We ran LAK on r²SCAN geometries on a Ga atom (bonded to 5 O; 3.94 Å from the defect) at an O vacancy (charge +2; the missing O was bonded to 1 Ga and 2 Zn; nearest metals Ga at 2.0 Å, Ga at 3.0 Å, Zn at 3.0 Å, Zn at 3.0 Å and Ga at 3.1 Å) in amorphous InGaZnO4 (cooled at 270 K/ps) (remark: such values missed their lab check; a learned potential made the glass; includes a lasting rearrangement of the glass) and found that its ⁷¹Ga C_Q is -18.9 MHz.